Crystal  Case  Functional  Remark  Initial-state Ga 1s core-level shift (CLS) from the mean Ga binding energy in the defect-free film [eV]  Ga 1s binding energy shift without final-state effects, relative to the same atom in the absence of the defect [eV]
amorphous InGaZnO4 of low density (4.75 g/cm³)  Ga atom (bonded to 4 O; 3.33 Å from the defect) at an O vacancy (charge 0; the missing O was bonded to 1 In, 1 Ga and 1 Zn; nearest metals Ga at 1.5 Å, In at 1.9 Å, Zn at 2.2 Å, Ga at 3.3 Å and Ga at 3.4 Å)  DFT-r2SCAN  not checked against measurements; a learned potential made the glass; with the core hole its sign may differ  -0.22  0.10